Simulation summary

According to r2SCAN+rVV10, a neutral Al vacancy in Ti2Mn2Ir2ZnAl (P-4m2) (32-atom cell, from the pure elements) (remark: doubtful: it includes the strain energy of another functional's geometry) has a formation energy E_f of 2.67 eV.

According to PET-OMat-S (machine-learned potential), a neutral Sc vacancy (6-fold site) in Sc3GeN2 (P63/mmc) (36-atom cell, from the pure elements) has a formation energy E_f of 4.46 eV.

According to PBEsol, the neutral V_Al defect (8-fold site) in Al4NiRh5 (P4/mmm, no. 123) (40-atom cell, from the pure elements) has a formation energy E_f of 3.18 eV.

At the r2SCAN level, a neutral B interstitial in CrMnRh6 (P-6m2) (24-atom cell, from the pure elements) shows a formation energy E_f of 0.62 eV.

According to PBEsol, the neutral V_Mn defect in Ga2CoMn (I4/mmm, no. 139) (32-atom cell, from the pure elements) has a formation energy E_f of -0.17 eV.

At the r2SCAN+SOC level, the neutral Ir_Sc defect (next to 1 Cu, 4 Ir, 3 Mg and 6 Sc) in CuIr2Sc4Mg (R-3m, no. 166) (32-atom cell, from the pure elements) (remark: doubtful: it includes the strain energy of another functional's geometry) shows a formation energy E_f of 0.62 eV.

At the r2SCAN level, the neutral Ga_Hf defect in Ga5MoHf2 (I4/mmm, no. 139) (32-atom cell, from the pure elements) shows a formation energy E_f of 1.89 eV.

According to SG4, a neutral Zr-on-In antisite in Zr3InN2 (P63/mmc) (36-atom cell, from the pure elements) (remark: doubtful: it includes the strain energy of another functional's geometry) has a formation energy E_f of 0.81 eV.

At the AM05 level, the neutral V_In defect in InIrO4 (P2/c, no. 13) (24-atom cell, from the pure elements) (remark: doubtful: it includes the strain energy of another functional's geometry) shows a formation energy E_f of 4.55 eV.

At the SOGGA level, the neutral Sc_Zn defect (site 2 of 3) in Zn7Pd2Sc3 (C2/m, no. 12) (36-atom cell, from the pure elements) (remark: doubtful: it includes the strain energy of another functional's geometry) shows a formation energy E_f of 0.22 eV.

At the r2SCAN+rVV10 level, the neutral Re_Nb defect (site 2 of 2) in ReMoNb2Se8 (Pmm2, no. 25) (24-atom cell, from the pure elements) shows a formation energy E_f of 1.25 eV.

At the PBEsol level, the neutral V_Rb defect in EuRbO2 (R-3m, no. 166) (28-atom cell, from the pure elements) shows a formation energy E_f of 1.66 eV.

According to HSE06, the neutral Al_Hf defect in Al3GaHf2 (R-3m, no. 166) (24-atom cell, from the pure elements) (remark: doubtful: it includes the strain energy of another functional's geometry) has a formation energy E_f of 1.96 eV.

According to PBEsol, the neutral Ir_Ga defect in Ga2IrHf5 (Fmmm, no. 69) (32-atom cell, from the pure elements) has a formation energy E_f of -0.63 eV.

According to PBEsol, the neutral V_Te defect (next to 1 Cu and 2 Pt) in CuPtTe4 (P2/m, no. 10) (48-atom cell, from the pure elements) has a formation energy E_f of 1.47 eV.

According to PET-OMat-S (machine-learned potential), the neutral V_Fe defect in AlFeRu2 (P4/mmm, no. 123) (32-atom cell, from the pure elements) has a formation energy E_f of 2.17 eV.

According to r2SCAN, the neutral Te_i defect in Zr2NaAsTe2 (R-3m, no. 166) (24-atom cell, from the pure elements) has a formation energy E_f of 2.58 eV.

According to LDA, the neutral V_S defect (site 8 of 8) in Mo2WZrS8 (P3m1, no. 156) (36-atom cell, from the pure elements) (remark: doubtful: it includes the strain energy of another functional's geometry) has a formation energy E_f of 2.54 eV.

At the HSE06 level, the neutral V_Pd defect (site 3 of 4) in Pd8YSr3 (Cm, no. 8) (36-atom cell, from the pure elements) (remark: doubtful: it includes the strain energy of another functional's geometry) shows a formation energy E_f of 2.05 eV.

According to mBEEF, a neutral Ir vacancy in Ba2IrO4 (I4/mmm) (35-atom cell, from the pure elements) (remark: doubtful: it includes the strain energy of another functional's geometry) has a formation energy E_f of -0.10 eV.

At the LDA level, the neutral Sc_In defect (site 1 of 3) in In3Sc2YN6 (P4mm, no. 99) (48-atom cell, from the pure elements) (remark: doubtful: it includes the strain energy of another functional's geometry) shows a formation energy E_f of -4.33 eV.

At the PBEsol level, a neutral Si-on-Sn antisite (site 4 of 6) in Sn6GeSi3 (P1) (30-atom cell, from the pure elements) shows a formation energy E_f of 0.01 eV.

According to rev-vdW-DF2, the neutral Ge_P defect in AuGeP2 (I-42d, no. 122) (32-atom cell, from the pure elements) (remark: doubtful: it includes the strain energy of another functional's geometry) has a formation energy E_f of 0.14 eV.

According to SCAN+rVV10, the neutral C_i defect in SnZn2Pt9 (P4/mmm, no. 123) (24-atom cell, from the pure elements) (remark: doubtful: it includes the strain energy of another functional's geometry) has a formation energy E_f of 2.42 eV.

According to r2SCAN+D4, the neutral V_Ag defect in AgLaSeTe (R-3m, no. 166) (32-atom cell, from the pure elements) has a formation energy E_f of 0.78 eV.

At the r2SCAN level, the neutral V_Ti defect in AlCu2Ti (P2/m, no. 10) (36-atom cell, from the pure elements) shows a formation energy E_f of 0.99 eV.

At the MS-B86bl level, the neutral V_Pt defect (next to 8 Pt, 2 Ti and 2 Y) in Pt6TiY (P4/mmm, no. 123) (32-atom cell, from the pure elements) (remark: doubtful: it includes the strain energy of another functional's geometry) shows a formation energy E_f of 2.27 eV.

At the PBEsol level, the neutral V_Rb defect in NbNaRb2OF5 (I4mm, no. 107) (30-atom cell, from the pure elements) shows a formation energy E_f of 0.81 eV.

At the SevenNet-l3i5 (machine-learned potential) level, the neutral V_Ti defect in RuTi2B2 (P4/mbm, no. 127) (30-atom cell, from the pure elements) shows a formation energy E_f of 4.10 eV.

According to PET-MAD-S 1.6 (machine-learned potential), the neutral V_Pb defect (site 3 of 4) in Sn3Pb4S7 (Cm, no. 8) (42-atom cell, from the pure elements) has a formation energy E_f of 0.95 eV.

At the r2SCAN level, the neutral V_Zn defect in ZnLa4Mg3 (P4/mmm, no. 123) (32-atom cell, from the pure elements) shows a formation energy E_f of 1.26 eV.

At the PBEsol level, the neutral V_Cl defect in AmCl3 (P63/m, no. 176) (24-atom cell, Cl-rich) (remark: doubtful) shows a formation energy E_f of 1.22 eV.